Computed values

Formula  Symmetry  System  Functional  Remark  ²⁷Al Fermi contact coupling A<sub>iso</sub> [MHz]  Axial part b of the aluminum-27 hyperfine interaction (A∥ = A<sub>iso</sub> + 2b) [MHz]
wurtzite AlN  P63mc  Tc on Al's site, charge -2, spin 2, about Cs symmetry, nucleus: Al with 4 N at 1.81 to 1.92 Å, 3.27 Å from the atom with the most spin, mean of 2 alike  DD-PBE0 on HSE06 geometries  the isotropic part lacks core polarization  3.17  -0.38